We ran HSE06 on the point defect Pb_Sc in ScAl7N8 (scandium aluminum nitride) (Cm) (ordered alloy, chemical potentials referenced to the elemental phases) (remark: a hybrid suits this metal reservoir poorly; not checked against measurements) and found that its formation energy with Fermi level in mid gap is 6.29 eV, its most stable charge with Fermi level in mid gap is 1 e, its formation energy with Fermi level at valence band top (charge +1) is 3.62 eV, its formation energy with Fermi level at valence band top (charge 0) is 7.39 eV and its formation energy with Fermi level at valence band top (charge -1) is 11.18 eV.

When ZnO in the P63mc structure containing 5.9×10²⁰ tantalum impurities per cubic centimeter on 1.39% of the zinc lattice positions (without spin-orbit coupling, r2SCAN cell size and shape kept as before doping, periodically spaced neutral dopants, local point group 3m) is calculated with LAK on r2SCAN geometries (remark: the same calculation in HSE06 missed its lab check; another form is close in energy, and other methods may prefer it), the optical effective mass along c (undoped host with as many electrons in rigid bands) is 0.389 m_e and the optical effective mass perpendicular to c (undoped host with as many electrons in rigid bands) is 0.403 m_e.

When the Ti_Mg-V_Mg associate in periclase (MgO) (charge -1, spin 1/2, about Cs symmetry, nucleus: Mg with 6 O at 2.09 to 2.12 Å, 3.04 Å from the atom with the most spin, mean of 2 alike) is calculated with HSE06, the quadrupole coupling eQVzz/h of ²⁵Mg is -1.00 MHz, the field-gradient asymmetry η is 0.66 and the net spin on the atom (in its Voronoi cell) is 0.001 electrons.

We ran HSE06 ΔSCF on r2SCAN+rVV10 geometries on a surface Hf atom (bonded to 4 O and 2 F, and to Cl of the adsorbate; 1.1 Å below the adsorbate-free surface's top heavy atom) beside intact adsorbed TiCl4 on HfO2(001) (monoclinic, fluorinated, bridging F: 7.6 nm⁻²) (adsorption density 0.95 nm⁻²) (remark: its lab check passed, but had no case like this; one of several forms of this termination; the surface is metastable, as it has a lower form; less sure for a transition metal in a compound) and found that its core-level Hf 4f7/2 binding-energy shift (relative to the substrate's own line) is 0.53 eV.

When the V_Ga-H_i associate in beta-Ga2O3 (C2/m) (Ga site with O coordination number 4 and average bond distance 1.84 Å, supercell moment 1 μB for charge +1, 2 μB for charge 0, metastable atomic arrangement for charge +1) is calculated with HISS + one-dimensional multiphonon theory with HSE06 coupling (remark: may be a broken-symmetry spin state; one charge is never the lowest (negative U); the spin is unsure; the carrier's state changes on the way, so the curve is extrapolated; from an extrapolated curve; other routes probably dominate; such values missed their lab check badly, and real capture can be far faster), the direct multiphonon capture cross-section at 300 K (electron capture at charge +1) is 1.3e-23 cm².

When layered hexagonal (held flat) GaN with As on 4.17% of the anion sites (stress-free, Ga48N46As2 cell) is calculated with r2SCAN+rVV10 (remark: not checked against measurements), the lattice constant a is 3.323 Å and the lattice constant c is 4.852 Å.

We ran r2SCAN on a Zn atom (bonded to 4 O; 2.44 Å from the defect) at interstitial H (charge +1; as a hydroxyl; nearest metals Zn at 2.4 Å, Zn at 2.5 Å, Ga at 2.6 Å, Zn at 2.7 Å and Ga at 3.0 Å) in amorphous Ga-Zn-O with Ga:Zn = 2:1 (remark: not checked against measurements; a learned potential made the glass; includes a lasting rearrangement of the glass; without the cell's charged background, about 0.2 eV higher per unit of positive charge; with the core hole its sign may differ) and found that its initial-state Zn 1s binding-energy shift (relative to its element's mean in the defect-free film) is 0.41 eV and its initial-state Zn 1s binding-energy shift (relative to the same atom without the defect) is 0.15 eV.

We ran r2SCAN on an O atom (bonded to 1 In, 1 Ga and 1 Zn; 2.79 Å from the defect) at an O vacancy with one H 2.2 Å away (charge -1; as H on metal; the missing O was bonded to 1 Ga and 2 Zn; the metals nearest to the vacant site are Zn at 1.6 Å, Ga at 1.7 Å, Zn at 1.7 Å, Zn at 2.7 Å and Zn at 3.3 Å) in amorphous InGaZnO4 (remark: such values missed their lab check; a learned potential made the glass; it may ionize in a larger cell; metals trap two of the electrons, and in HSE06 such forms are almost never as stable as charge +1) and found that its quadrupole coupling C_Q of ¹⁷O is 3.93 MHz and its field-gradient asymmetry η is 0.36.

When the gas-phase ligand exchange Ti(N(CH3)2)2Cl2 + Zn(C2H5)2 → Ti(N(CH3)2)2(C2H5)Cl + Zn(C2H5)Cl is calculated with r2SCAN-D4 on a saddle from the learned potential OrbMol-v2 (remark: not checked against measurements; DFT didn't confirm this saddle), the transition-state electronic energy relative to the separated reactants (singlet path) is -14.0 kJ/mol.

When Si–Si bond rupture in aqueous medium with NH2O⁻ as the etching species (silicon represented by the cluster SiH(SiH3)F–SiH3) (3 additional explicit water molecules, 1 M etchant, associative pathway, not the lowest path found) is calculated with r2SCAN-D4/SMD//B3LYP-D4 (remark: this method missed its lab check; rough, as a constrained structure stands in for a saddle), the Gibbs energy barrier at 25 °C (largest rise from the reactants or any minimum reached first) is 55.4 kJ/mol.

We ran r2SCAN on HSE06 geometries on the La_Zr-V_O associate in zircon (ZrSiO4) (charge -2, spin 1/2, about Cs symmetry, nucleus: Zr with 7 O at 2.13 to 2.32 Å, with the most spin) and found that its net spin on the atom (in its Voronoi cell) is 0.479 electrons.

We ran a mean-field microkinetic model on optB88-vdW//rev-vdW-DF2 (worse than guessing on published processes) on thermal ALD of CuAl2 on Al/Cu-terminated θ-CuAl2(101) from [Cu(Me-amd)]2, then Al(N(CH3)2)3, then H2 (doses: 10 Pa for 2 s then 100 Pa for 10 s then 100 Pa for 10 s, with 5 s purges, Me-amd: N,N'-dimethylacetamidinate) (remark: this model missed its lab check; growth from the precursor alone may be false; the precursor already loosens a ligand as it lands; the model has no sink for the precursor's carbon, so any that stays limits growth; saturation is unsure, as dense layers rebuild the surface; no growth of CuAl2, with solid C favoured; that may be false, as this functional puts deposition too far uphill; the co-reactant alone keeps depositing its own metal) and found that its net Al growth per cycle (300 °C) is 0.00 atoms/nm² and its net Cu growth per cycle (300 °C) is 0.088 atoms/nm².